Calculated properties

trigonal Mo3NbSSe7 (space group P3m1) (biaxial ε∥ = +0.8%, (0001) plane) was studied in r²SCAN+rVV10, where its strain normal to the (0001) plane equals -0.329 %.

Within LDA, orthorhombic Br2IV (space group Ama2) (spin-parallel state) is found to have a calculated band gap of 0.00 eV.

Within mBJ, tetragonal AgAlBa2O4 (space group P4/mmm) (remark: doubtful) is found to have a hole mass (harmonic mean over directions) of 1.216 m_e.

Within PBEsol+DMFT, tetragonal Co2Ga2IrMn2Pd (space group P-4m2) (biaxial ε∥ = +2.4%, (001) plane) is found to have a largest lasting moment of a d shell in the paramagnet of 3.689 μB and a largest instantaneous moment of a d shell of 3.828 μB.

Within HSE06, rhombohedral Al4Ni2PtW (space group R3m) (+1.5% uniaxial strain parallel to [11-20]) is found to have a calculated band gap of 0.00 eV.

In experiments on S2Ti (C6, P-3m1), the optical gap is 0.7 eV (298 K, Ti1+xS2, x near 0). rhombohedral S2Ti (space group R-3m) was studied in rVV10, where its calculated band gap equals 0.00 eV.

Na2Al2As3 (space group P21/c) (+2.4% biaxial strain in the (010) plane) was studied in HISS, where its calculated smallest direct gap equals 2.172 eV.

Fe3Al (space group Fm-3m) was studied in MEAM (force field), where its volume equals 11.9 Å³/atom.

Within revTPSS, Cu2CoPbSe4 (space group I-42m) (remark: doubtful: it includes the strain energy of another functional's geometry) is found to have a formation energy of -0.09 eV/atom.

Within r²SCAN, tetragonal GeSe2 (space group I-42d) is found to have a volume of 28.2 Å³/atom.

Within r²SCAN, tetragonal InRu4Zr5 (space group P4/mmm) (-2.4% uniaxial strain parallel to [100]) (remark: doubtful) is found to have a density of states within about 0.2 eV of the Fermi level of 0.430 states/eV per atom and an energy relative to the unstrained cell of 8.937 meV/atom.

monoclinic C10H8N2S2 (space group P21/c) was studied in r²SCAN+D3(BJ) (remark: doubtful: it includes the strain energy of another functional's geometry), where its formation energy equals -0.06 eV/atom.

triclinic GaInSe3TeZn (space group P1) (-1.2% uniaxial strain parallel to [100]) was studied in PBEsol+D3(BJ), where its hole mass (harmonic mean over directions) equals 0.271 m_e.

tetragonal Bi4O12Ti3 was studied in HSE06, where its calculated smallest direct gap equals 3.717 eV and its median energy of the optical transitions equals 7.083 eV.

tetragonal AlIn2Se4 (space group I-4) was studied in PBEsol+SOC, where its calculated band gap equals 0.00 eV.

rhombohedral AgMo (space group R-3m) was studied in rSCAN, where its density of states within about 0.2 eV of the Fermi level equals 0.741 states/eV per atom and its mean Fermi velocity equals 6.158 10⁵ m/s.